First-principles data

Q: What does r2SCAN meta-GGA give for Ca6In2NF (space group Fm-3m)?
A: The mean Bader basin volume V_Bader of Ca is 15.5 Å3, the mean Bader basin volume V_Bader of In is 56.8 Å3, the mean Bader basin volume V_Bader of N is 19.0 Å3 and the mean Bader basin volume V_Bader of F is 15.5 Å3.

Task: estimate the r2SCAN meta-GGA result for Zr3Ni2Ge4 (space group C2/m).
Answer: mean Bader basin volume V_Bader of Zr 14.7 Å3, mean Bader basin volume V_Bader of Ni 13.3 Å3 and mean Bader basin volume V_Bader of Ge 19.3 Å3

Q: What does r2SCAN+U give for BaMnSnF6 (space group P3)?
A: The mean Bader basin volume V_Bader of Ba is 23.0 Å3, the mean Bader basin volume V_Bader of Mn is 10.9 Å3, the mean Bader basin volume V_Bader of Sn is 20.3 Å3 and the mean Bader basin volume V_Bader of F is 14.3 Å3.

Q: What does r2SCAN meta-GGA give for SrPt2O4 (space group P-1)?
A: The mean Bader basin volume V_Bader of Sr is 16.5 Å3, the mean Bader basin volume V_Bader of Pt is 15.2 Å3 and the mean Bader basin volume V_Bader of O is 11.6 Å3.

Q: What does r2SCAN meta-GGA give for LaCuGa2 (space group Cmcm)?
A: The mean Bader basin volume V_Bader of La is 21.8 Å3, the mean Bader basin volume V_Bader of Cu is 17.2 Å3 and the mean Bader basin volume V_Bader of Ga is 19.8 Å3.

Q: What does r2SCAN meta-GGA give for BaTm2ZnO5 (space group Pnma)?
A: The mean Bader basin volume V_Bader of Ba is 22.2 Å3, the mean Bader basin volume V_Bader of Tm is 11.9 Å3, the mean Bader basin volume V_Bader of Zn is 9.2 Å3 and the mean Bader basin volume V_Bader of O is 12.9 Å3.

Q: What does r2SCAN+rVV10 give for Rb2HgPo (space group Fm-3m)?
A: The mean Bader basin volume V_Bader of Rb is 29.0 Å3, the mean Bader basin volume V_Bader of Hg is 42.6 Å3 and the mean Bader basin volume V_Bader of Po is 60.2 Å3.

Task: estimate the r2SCAN+rVV10 result for C15H22O2 (space group P21).
Answer: mean Bader basin volume V_Bader of C 8.3 Å3, mean Bader basin volume V_Bader of H 6.5 Å3 and mean Bader basin volume V_Bader of O 17.9 Å3

Q: What does r2SCAN meta-GGA give for CaMn2Si2 (space group I4/mmm)?
A: The mean Bader basin volume V_Bader of Ca is 13.3 Å3, the mean Bader basin volume V_Bader of Mn is 14.6 Å3 and the mean Bader basin volume V_Bader of Si is 22.7 Å3.

Q: What does r2SCAN meta-GGA give for W2CrRh9 (space group P4/mmm)?
A: The mean Bader basin volume V_Bader of W is 12.9 Å3, the mean Bader basin volume V_Bader of Cr is 10.1 Å3 and the mean Bader basin volume V_Bader of Rh is 14.6 Å3.

Q: What does r2SCAN+rVV10 give for Rb2AcNpTe4 (space group P2/m)?
A: The mean Bader basin volume V_Bader of Rb is 30.3 Å3, the mean Bader basin volume V_Bader of Ac is 27.5 Å3, the mean Bader basin volume V_Bader of Np is 24.8 Å3 and the mean Bader basin volume V_Bader of Te is 53.6 Å3.

Q: What does r2SCAN+rVV10 give for Ba3Sn2N2 (space group P21/m)?
A: The mean Bader basin volume V_Bader of Ba is 28.8 Å3, the mean Bader basin volume V_Bader of Sn is 37.9 Å3 and the mean Bader basin volume V_Bader of N is 18.9 Å3.

Task: estimate the r2SCAN meta-GGA result for Ca2HfTaN4 (space group P2/m).
Answer: mean Bader basin volume V_Bader of Ca 11.4 Å3, mean Bader basin volume V_Bader of Hf 10.7 Å3, mean Bader basin volume V_Bader of Ta 10.8 Å3 and mean Bader basin volume V_Bader of N 13.9 Å3

Q: What does r2SCAN+rVV10 give for RbTlMgI4 (space group P21/m)?
A: The mean Bader basin volume V_Bader of Rb is 30.6 Å3, the mean Bader basin volume V_Bader of Tl is 33.8 Å3, the mean Bader basin volume V_Bader of Mg is 6.9 Å3 and the mean Bader basin volume V_Bader of I is 56.1 Å3.

Task: estimate the r2SCAN meta-GGA result for Tb2Mn12P7 (space group P-6).
Answer: mean Bader basin volume V_Bader of Tb 15.5 Å3, mean Bader basin volume V_Bader of Mn 11.5 Å3 and mean Bader basin volume V_Bader of P 18.4 Å3

Task: estimate the r2SCAN+rVV10 result for Tl2CaBr4 (space group Pbam).
Answer: mean Bader basin volume V_Bader of Tl 32.2 Å3, mean Bader basin volume V_Bader of Ca 13.8 Å3 and mean Bader basin volume V_Bader of Br 38.2 Å3

Task: estimate the r2SCAN meta-GGA result for Hf2C (space group P-3m1).
Answer: mean Bader basin volume V_Bader of Hf 17.7 Å3 and mean Bader basin volume V_Bader of C 14.0 Å3

Task: estimate the r2SCAN meta-GGA result for SrPtCu (space group Imma).
Answer: mean Bader basin volume V_Bader of Sr 17.1 Å3, mean Bader basin volume V_Bader of Pt 24.3 Å3 and mean Bader basin volume V_Bader of Cu 15.9 Å3

Task: estimate the r2SCAN meta-GGA result for ordered W0.1875Mo0.8125 (space group Amm2).
Answer: mean Bader basin volume V_Bader of W 16.8 Å3 and mean Bader basin volume V_Bader of Mo 15.4 Å3

Task: estimate the r2SCAN+rVV10 result for Pb2SnCl8 (space group C2/m).
Answer: mean Bader basin volume V_Bader of Pb 23.3 Å3, mean Bader basin volume V_Bader of Sn 12.6 Å3 and mean Bader basin volume V_Bader of Cl 30.5 Å3

Task: estimate the r2SCAN meta-GGA result for NbSnSb (space group Fmmm).
Answer: mean Bader basin volume V_Bader of Nb 16.5 Å3, mean Bader basin volume V_Bader of Sn 24.1 Å3 and mean Bader basin volume V_Bader of Sb 25.7 Å3

Task: estimate the r2SCAN meta-GGA result for Mg4NiAu3 (space group P4/mmm).
Answer: mean Bader basin volume V_Bader of Mg 5.6 Å3, mean Bader basin volume V_Bader of Ni 23.4 Å3 and mean Bader basin volume V_Bader of Au 28.9 Å3

Q: What does r2SCAN meta-GGA give for BaPtO3 (barium platinate) (space group P63mc)?
A: The mean Bader basin volume V_Bader of Ba is 24.7 Å3, the mean Bader basin volume V_Bader of Pt is 13.0 Å3 and the mean Bader basin volume V_Bader of O is 13.5 Å3.

Task: estimate the r2SCAN meta-GGA result for La2AgAl (space group Pmm2).
Answer: mean Bader basin volume V_Bader of La 25.0 Å3, mean Bader basin volume V_Bader of Ag 28.7 Å3 and mean Bader basin volume V_Bader of Al 27.9 Å3